## AlCr4CuS8 (F-43m), -1% axial strain in the [111] direction
SevenNet-0 (machine-learned potential) results
V/N: 17.6 Å^3/atom

## CdO2Sn (P4mm), fixed MgSnO2 cell
LDA+U results
hole effective mass (harmonic mean over directions): 1.040 m0

## GeSi2N4 (Cc), +1% uniaxial strain along [010]
GGA-PBE results
remark: doubtful
hole effective mass (harmonic mean over directions): 1.341 m0

## O8ScTa2Y (P2), +1.6% equibiaxial strain in (001)
AM05 results
hole effective mass (harmonic mean over directions): 2.314 m0
energy relative to the unstrained structure: 4.584 meV/atom
mean in-plane normal stress in the tension-positive convention: 3.763 GPa

## L12 Pd3Sn (Pm-3m), +1% axial strain in the [111] direction
HSE results
calculated bandgap energy: 0.00 eV

## RbNiCl3 (P63/mmc)
PBE0 results
calculated bandgap energy: 4.77 eV

## W4S3Se5 (P3m1), -2% biaxial strain in the (0001) plane
PBE+D3(BJ) results
calculated minimum direct band gap: 1.587 eV

## In2LuY (Fm-3m)
MACE-MPA-0 (machine-learned potential) results
ΔH_f: -0.45 eV/atom